First-principles data

Within r²SCAN+rVV10, a fcc Cu(100)/tetragonal Hf3Si2(100) junction is found to have a separation work of 3.58 J m⁻², a shortest interfacial contact distance of 2.37 Å and a contact potential difference (CPD) of 0.467 eV.
Within r²SCAN with hybrid band edges, the Ti0.8Mg0.2O1.8/4H-SiC insulator-semiconductor interface (remark: a learned potential made the glass; this method failed a lab check: barrier for electrons) is found to have a conduction-edge offset (barrier for electrons) of -0.355 eV.
Within r²SCAN+rVV10 with HSE06 band edges, a tetragonal Nb5Te4(100)/cubic Y2Ti2O7(110) stack (remark: this method failed a lab check: a barrier's change between two metals on one substrate) is found to have a Schottky barrier to the conduction band of 0.536 eV and a Schottky barrier to the valence band of 3.97 eV.
HfSe2 on Mo0.75W0.25Te2 was studied in r²SCAN+rVV10, where its interface binding energy equals 15.5 meV/Å^2, its van der Waals gap equals 3.66 Å and its interface dipole (ID) equals 0.124 eV.
Within r²SCAN+rVV10, a rhombohedral Ni3Se2(10-11)/hexagonal Co(0001) junction is found to have a separation work of 2.32 J m⁻², a shortest interfacial contact distance of 2.34 Å and a contact potential difference (CPD) of -0.449 eV.
Within r2SCAN, SrV on amorphous HfO2 (remark: a learned potential made the glass; this method failed a lab check: effective work function on HfO₂) is found to have a metal gate effective work function of 3.31 eV.
a MoSi2-type TaNi2(110)/trigonal SrMg2As2(0001) stack was studied in r²SCAN+rVV10 with HSE06 band edges (remark: this method failed a lab check: a barrier's change between two metals on one substrate), where its Schottky barrier to the conduction band equals 0.867 eV and its Schottky barrier to the valence band equals 0.992 eV.
Within r²SCAN+rVV10, a cubic BaZrO3(100)/tetragonal ZnSnAs2(100) junction, coincidence cell 2 is found to have a separation work of 1.13 J m⁻², a shortest interfacial contact distance of 1.99 Å and a dipole-induced potential shift at the interface of -0.865 eV.
Within r²SCAN+rVV10 with HSE06 band edges, NiAl(110) deposited on AlF3(11−20) is found to have a Schottky barrier to the conduction band of 2.50 eV.
Within r2SCAN, Rh9 Si5 Y4 in R-3m is found to have an atomic volume of 16.3 Å³ per atom.
a 413 MAX phase AlTi4N3(0001)/zinc-blende ZnTe(100) stack was studied in r²SCAN+rVV10 with HSE06 band edges (remark: this method failed a lab check: a barrier's change between two metals on one substrate), where its Schottky barrier to the conduction band equals 0.682 eV and its Schottky barrier to the valence band equals 1.35 eV.
Within r²SCAN+rVV10 with HSE06 band edges, a Heusler Co2MnGe(110)/cubic CsPbBr3(110) stack (remark: this method failed a lab check: a barrier's change between two metals on one substrate) is found to have a Schottky barrier to the valence band of 0.515 eV.
the orthorhombic Sr2PdO3(001)/hexagonal MoTe2(0001) heterointerface was studied in r²SCAN+rVV10 with HSE06 band edges, where its valence band step from the substrate to the film equals 0.164 eV and its conduction band step from the substrate to the film equals 0.986 eV.
Within r²SCAN+rVV10, a monoclinic Nb2Se3(10-1)/cubic PbS(110) junction is found to have a shortest interfacial contact distance of 3.05 Å and a dipole-induced potential shift at the interface of 0.412 eV.
amorphous Sc0.6Al0.4O1.5 on 4H-SiC was studied in r²SCAN with hybrid band edges (remark: a learned potential made the glass; this method failed a lab check: barrier for electrons), where its conduction-edge offset (barrier for electrons) equals 1.20 eV.
Within r²SCAN+rVV10 with HSE06 band edges, the 2D heterostructure InOCl/PtSe2 is found to have a conduction band step from the bottom layer to the top layer of -0.327 eV.
Within r²SCAN+rVV10, a cubic PbS(100)/rhombohedral CuGaO2(01-12) junction is found to have a separation work of 0.687 J m⁻², a shortest interfacial contact distance of 2.63 Å and a dipole-induced potential shift at the interface of -0.717 eV.
Within r²SCAN+rVV10, a rhombohedral CaSnF6(01-12)/orthorhombic LaYO3(110) junction is found to have a separation work of 1.35 J m⁻², a shortest interfacial contact distance of 1.95 Å and a dipole-induced potential shift at the interface of 1.32 eV.
Within r²SCAN+rVV10 with HSE06 band edges, the orthorhombic Sb2S3(100)/chalcopyrite AgAlTe2(101) heterointerface is found to have a valence band step from the substrate to the film of -0.683 eV and a conduction band step from the substrate to the film of -0.860 eV.
a trigonal TiTe2(0001)/fcc Au(111) junction was studied in r²SCAN+rVV10, where its separation work equals 0.890 J m⁻², its shortest interfacial contact distance equals 2.76 Å and its contact potential difference (CPD) equals -0.239 eV.
Within r²SCAN+rVV10, Pm-3n Mo3Ga(110) on R-3c AlF3(11-20), fit 3 (remark: this method failed a lab check: work of separation) is found to have a separation work of 0.860 J m⁻².
Fm-3m LuS(100) on Cmcm InVO4(010), fit 2 was studied in r²SCAN+rVV10 with HSE06 band edges (remark: this method failed a lab check: a barrier's change between two metals on one substrate), where its Schottky barrier to the conduction band equals 0.930 eV and its Schottky barrier to the valence band equals 3.72 eV.
Within r²SCAN+rVV10, bilayer TaTe4Br (remark: this method failed a lab check: work of separation) is found to have an interfacial work of separation of 0.308 J m⁻².
Within r²SCAN+rVV10, Fm-3m Rh(111) on P42/mnm MgTa2O6(101) (remark: this method failed a lab check: work of separation) is found to have a separation work of 0.947 J m⁻².